CH2CH* ⟶ C2H2* + H* at the Si-terminated (011) facet of PtSi (lattice constants b < a < c) / harmonic transition-state theory on rev-vdW-DF2 (remark: this method missed its lab check on barriers) / 200 °C forward rate constant, log10(k/s⁻¹) -2.0 / 300 °C forward rate constant, log10(k/s⁻¹) 0.4 / 400 °C forward rate constant, log10(k/s⁻¹) 2.1 / 300 °C reverse rate constant per site at unit coverages, log10(k/s⁻¹) 0.3
SiPh(OMe)3 adsorbed on amorphous SiO2 with 2.1 OSiMe3 and 2.1 OH per nm², coverage 0.69 × 10¹⁴ cm⁻², molecular state / rev-vdW-DF2//r2SCAN+rVV10 (remark: not checked against measurements; distant slab atoms move, so it may depend on the cell's size; one small patch, and a learned potential made the glass; the surface is metastable, as it has a lower form) / adsorption energy, defined as E(adsorbate/surface) − E(surface) − E(free adsorbate) -0.78 eV
Ta2O5 in non-crystalline form, reaction Ta-O + NH3 → Ta-NH2 + H-O of one molecule with one Ta-O bond, final state of the reaction at one typical site: 2.07 Å bond, attacked Ta with 6 O neighbors, leaving O with 3 Ta neighbors, angles to the bond 106° and 106° / r2SCAN+rVV10 (remark: a learned potential made the glass; other bonds change too; the attacked bond doesn't fully break) / separation between the Ta under attack and the departing O 2.25 Å / distance between the attacked Ta and the N of the molecule 2.18 Å / separation between the incoming molecule's N and the transferred H 3.63 Å / O(leaving)–H(transferred) distance 0.98 Å
fluorinated β-Ga2O3(010), with 2.9 terminal F and 8.7 bridging F per nm², surface Ga atom (bonded to 5 O and F; 2.9 Å below the surface's top heavy atom; one of 4 alike) / PBEsol ΔSCF on r2SCAN+rVV10 geometries (remark: its lab check passed, but had no case like this; the surface is metastable, as it has a lower form; its calibration, in a metal, may not carry over) / Ga 2p3/2 photoelectron peak position on a vacuum-referenced binding-energy scale calibrated with one experimental line 1124.40 eV